Simulation summary

At the r2SCAN level, Ru2Be2Ga in P4/mbm shows a largest atomic moment of 0.36 μB, a magnetisation of 0.00 T, a size of the spin polarisation at Fermi level of 0.00 % and a lead of parallel spins over the best other order of -9 meV per magnetic atom.
At the r2SCAN level, the (112) surface of Hf5Hg3 in I4/mcm shows a work function of 3.88 eV.
According to r2SCAN, Gd3Si2O8Br in Pnma has a largest atomic moment of 6.88 μB, a magnetisation of 0.00 T and a lead of parallel spins over the best other order of -2 meV per magnetic atom.
At the HSE06 level, AgCd2InSe4 in I-42m shows a computed least direct gap of 1.19 eV.
According to r2SCAN, Eu2Mo3O12 in C2/c has a shear modulus of 31 GPa and a Young's modulus of 80 GPa.
At the r2SCAN level, Sr2Pt7AlP3 in I-4m2 shows a volume of 17.4 Å³ per atom.
According to r2SCANh, BaMg40Zn7N32 in Imm2 has a computed band gap of 1.59 eV.
At the r2SCAN+rVV10 level, NbW in Cmmm shows a bulk modulus of 249 GPa.
According to r2SCAN, MnFe3Al4 in P4/mmm (non-spin-polarized) has a density of 5.90 g/cm³, a cohesive energy of 3.96 eV/atom and a states at Fermi level of 1.428 per eV per atom.
At the HSE06 level, tetragonal Y2Ge2O7 shows a computed band gap of 5.83 eV.
At the r2SCAN level, triclinic Mn4Al11(1 1 1) shows an adsorption energy of F by r2SCAN of -2.007 eV.
According to r2SCAN, the (110) surface of MgAl2GeN4 in Pmn21 has a semilocal ionisation energy of 5.56 eV and a semilocal electron affinity of 1.49 eV.